When the reaction In-O + H2O → In-OH + H-O of one molecule with one In-O bond in amorphous-phase InGaZnO4 (at one 2.19 Å bond picked as typical, with the attacked In bonded to 6 O, and the leaving O to 4 In at angles of 108°, 112° and 139° to the bond, in the product) is calculated with r2SCAN+rVV10 (remark: a learned potential made the glass; other bonds change too; the attacked bond doesn't fully break), the q_Bader(attacked In) is 1.96 e, the Bader effective charge of the departing O atom is -1.30 e, the partial charge (Bader) on the molecule's O is -1.25 e and the transferred-H Bader charge is 0.61 e.